Calculations on Rh2Ni3 in Immm with PBEsol yield a vL (polycrystal) of 5.730 km s⁻¹, a polycrystalline transverse sound velocity of 3.063 km s⁻¹ and a Debye characteristic temperature from elastic data of 448.4 K.
Calculations on Ti4SiSn in C2/m with PBEsol yield a vL (polycrystal) of 6.034 km s⁻¹, a polycrystalline transverse sound velocity of 3.120 km s⁻¹ and a Debye characteristic temperature from elastic data of 409.3 K.
Calculations on Al3InPAsSb2 in Cm with MACE-MPA-0 (machine-learned potential) yield a vL (polycrystal) of 4.776 km s⁻¹, a polycrystalline transverse sound velocity of 2.554 km s⁻¹ and a Debye characteristic temperature from elastic data of 283.3 K.
With PBEsol, we obtain for Ni2CoIn3 intermetallic in Cmmm a vL (polycrystal) of 4.853 km s⁻¹, a polycrystalline transverse sound velocity of 2.641 km s⁻¹ and a Debye characteristic temperature from elastic data of 343.0 K.
With HSE06, we obtain for Sc4Pd3PtBi4 intermetallic in P-43m a vL (polycrystal) of 4.105 km s⁻¹, a polycrystalline transverse sound velocity of 2.167 km s⁻¹ and a Debye characteristic temperature from elastic data of 255.6 K.
With MACE-MPA-0 (machine-learned potential), we obtain for Au7Cu in Fm-3m a vL (polycrystal) of 3.078 km s⁻¹, a polycrystalline transverse sound velocity of 1.139 km s⁻¹ and a Debye characteristic temperature from elastic data of 148.3 K.
Calculations on Mg3Y6Al2In intermetallic in Immm with HSE06 yield a vL (polycrystal) of 5.077 km s⁻¹, a polycrystalline transverse sound velocity of 3.049 km s⁻¹ and a Debye characteristic temperature from elastic data of 341.6 K.
Calculations on In3Ga3Sb2As2P2 in Cm with PET-MAD-S 1.6 (machine-learned potential) yield a vL (polycrystal) of 4.315 km s⁻¹, a polycrystalline transverse sound velocity of 2.428 km s⁻¹ and a Debye characteristic temperature from elastic data of 269.7 K.
With HSE12, we obtain for SrAgAuAl3 in P63/mmc a vL (polycrystal) of 4.723 km s⁻¹, a polycrystalline transverse sound velocity of 2.760 km s⁻¹ and a Debye characteristic temperature from elastic data of 335.3 K.
With PET-OMAD-S (machine-learned potential), we obtain for Mo6PtAg intermetallic in Pm-3 a vL (polycrystal) of 5.611 km s⁻¹, a polycrystalline transverse sound velocity of 2.762 km s⁻¹ and a Debye characteristic temperature from elastic data of 371.8 K.
With PBEsol, we obtain for Rb3K3Te2F2 in Fmmm a vL (polycrystal) of 3.305 km s⁻¹, a polycrystalline transverse sound velocity of 1.945 km s⁻¹ and a Debye characteristic temperature from elastic data of 205.1 K.
Calculations on CoPd2Al3 intermetallic in P-3m1 with r2SCAN yield a vL (polycrystal) of 5.729 km s⁻¹, a polycrystalline transverse sound velocity of 2.544 km s⁻¹ and a Debye characteristic temperature from elastic data of 360.8 K.
Calculations on Y2Pt2Sn intermetallic in Immm with PBEsol yield a vL (polycrystal) of 4.007 km s⁻¹, a polycrystalline transverse sound velocity of 1.890 km s⁻¹ and a Debye characteristic temperature from elastic data of 228.1 K.
Calculations on palladium platinum boride (Pd7PtB4) in Cm with PBEsol yield a vL (polycrystal) of 4.974 km s⁻¹, a polycrystalline transverse sound velocity of 2.114 km s⁻¹ and a Debye characteristic temperature from elastic data of 306.9 K.
Calculations on MnFe2Pt3 in P2/m with PBEsol (remark: not the ground state) yield a vL (polycrystal) of 4.702 km s⁻¹, a polycrystalline transverse sound velocity of 2.527 km s⁻¹ and a Debye characteristic temperature from elastic data of 351.4 K.
Calculations on Ba3PtAu2As3 in R32 with HSE12 yield a vL (polycrystal) of 3.540 km s⁻¹, a polycrystalline transverse sound velocity of 1.966 km s⁻¹ and a Debye characteristic temperature from elastic data of 217.3 K.